Computed values

| crystal | system | functional | remark | free-surface segregation energy from an interstitial site in bulk Au (negative if bound) (solute left where the cleavage finds it) [eV] |
|---|---|---|---|---|
| H at the Σ11 (113)[1-10] symmetric tilt grain boundary in fcc Au | one solute atom per 0.71 nm² | r2SCAN | not checked against measurements | -0.74 |